MnThI6 in R-3 by r²SCAN+rVV10 → largest atom-resolved magnetic moment 4.54 μB, magnetic polarization J 0.00 T, magnetic energy difference ΔE = E_other − E_FM (lowest-energy other order) -2 meV per magnetic atom
RhPd in P63/mmc, no spin by DFT (r2SCAN) → E_form 0.11 eV per atom
potassium silver trifluoride in R-3c, rhombohedral by DFT (r2SCAN) → total magnetic moment per atom 0.00 Bohr magnetons per atom
Ti4H3 in I4_1/amd, tetragonal by DFT (r2SCAN) → mass density 4.17 g/cm³, E_coh per atom 4.00 eV per atom, density of states at the Fermi level 0.70 per eV per atom
CeU4N5 in R-3m, rhombohedral by DFT (r2SCAN) → E_form -1.55 eV per atom
Zn3Sn3As2P4 in Cm by hybrid DFT (HSE06) → computed bandgap energy 0.28 eV
Ag2GeTe3 in Cc, monoclinic by DFT (r2SCAN) → total magnetic moment per atom 0.00 Bohr magnetons per atom
Ba2(C2O4)F2 in C2/m, monoclinic by hybrid DFT (HSE06) → computed minimum direct band gap 5.51 eV
MnTcO4 in Pnc2, orthorhombic by DFT (r2SCAN) → atomic volume 10.0 Å^3/atom
HfTeS in Cm, monoclinic by r²SCAN+rVV10 → total magnetic moment per atom 0.00 Bohr magnetons per atom
La2NiAu in Amm2, orthorhombic by DFT (r2SCAN) → E_form -0.54 eV per atom
EuRhIr in Imma, orthorhombic by r²SCAN+U, with Eu²⁺ and U = 5 eV → r2SCAN+U energy of the lowest unoccupied 4f state 9.0 eV, r2SCAN+U energy of the highest occupied 4f state -0.7 eV